Computed values

* BaSr2Mg in P4mm: MS2 (remark: doubtful: it includes the strain energy of another functional's geometry) ΔH<sub>f</sub> 0.0 eV/atom
* PtPdSc<sub>2</sub>Ca in Cmcm, orthorhombic: r2SCAN+rVV10 ΔH<sub>f</sub> -0.8 eV/atom
* CdCaO<sub>2</sub> in R-3m, rhombohedral: SCAN (remark: doubtful: it includes the strain energy of another functional's geometry) ΔH<sub>f</sub> -2.3 eV/atom
* AgY<sub>2</sub>NaSe<sub>4</sub> in P2/m, monoclinic: PET-OMAD-S+D3(BJ) (machine-learned potential) ΔH<sub>f</sub> -1.4 eV/atom
* Al<sub>4</sub>ScCuO<sub>8</sub> in R3m, rhombohedral: r2SCAN meta-GGA ΔH<sub>f</sub> -3.0 eV/atom
* HfNi5Al4 in P4/mmm: HSE06 hybrid DFT ΔH<sub>f</sub> -0.6 eV/atom
* FeAlGe in P4/nmm: DFT-LDA (remark: doubtful: it includes the strain energy of another functional's geometry) ΔH<sub>f</sub> -0.3 eV/atom
* Ga<sub>2</sub>In<sub>3</sub>B<sub>2</sub>P<sub>7</sub> in R3m, rhombohedral: DFT (PBEsol) ΔH<sub>f</sub> 0.0 eV/atom
* Ru<sub>2</sub>TaSi in P4/mmm, tetragonal: RPA@r2SCAN ΔH<sub>f</sub> -0.5 eV/atom
* PdAu5 in Cmmm: r2SCAN meta-GGA ΔH<sub>f</sub> -0.1 eV/atom
* CuAl3As2Se2 in P-4m2: r2SCAN meta-GGA ΔH<sub>f</sub> -0.7 eV/atom
* ScZr2HgN in P4/mmm: rev-vdW-DF2 ΔH<sub>f</sub> -1.0 eV/atom